Simulation summary

At the DFT (PBE) level, TiHfPb₂O₆ [#160] (remark: doubtful) shows a shortest Pb nearest-neighbor distance of 2.487 angstrom.